DFT results

the reaction AlH2Cl* → AlHCl* + H* on Cu(111) by harmonic transition-state theory on optB88-vdW//rev-vdW-DF2 (remark: the same calculation in rev-vdW-DF2 missed its lab check on barriers) => log10 of the forward rate constant in s⁻¹ (200 °C) 12.6, log10 of the forward rate constant in s⁻¹ (300 °C) 12.6, log10 of the forward rate constant in s⁻¹ (400 °C) 12.7, log10 of the backward rate constant in s⁻¹ (300 °C, per site at unit coverages) 11.7, log10 of the reaction probability per collision from the gas (300 °C) 0.0
amorphous indium zinc oxide with an atomic In:Zn ratio of 1:3, O atom (bonded to 1 In and 3 Zn; 3.44 Å from the defect) at an O vacancy holding two H (charge 0; as two H on metals; the missing O was bonded to 1 In and 3 Zn; nearest metals Zn at 2.1 Å, Zn at 2.1 Å, Zn at 2.3 Å, In at 2.3 Å and Zn at 3.2 Å) by r²SCAN (remark: such values missed their lab check; a learned potential made the glass) => quadrupole coupling C_Q of ¹⁷O 3.54 MHz, field-gradient asymmetry η 0.57
second intermediate in the aqueous cleavage of the Si-Si bond of Si(GeH3)2(OH)-SiH3 (a cluster model of SiGe) by OH⁻, 3 further explicit waters, etchant at 1 mol/L, associative path; at this point: with the bond broken and a new group on the center by B3LYP-D4/C-PCM => Si-Si distance (bond to the leaving group) 4.078 Å
parallel-stacked MoSe2-on-WSe2 heterobilayer in the AbA CaC configuration, sites lettered from the bottom, anions in capitals, strained to a common lattice, in an applied vertical field D/ε0, positive upward, atoms held fixed, steps are vacuum above minus below, without the applied field's own drop by r2SCAN+rVV10 (remark: not checked against measurements) => electrostatic potential step at -2 V/nm -2207.9 mV, electrostatic potential step at -1 V/nm -1097.3 mV, electrostatic potential step at -0.4 V/nm -431.1 mV, electrostatic potential step at 0 V/nm 12.8 mV, electrostatic potential step at 0.4 V/nm 456.7 mV, electrostatic potential step at 1 V/nm 1122.6 mV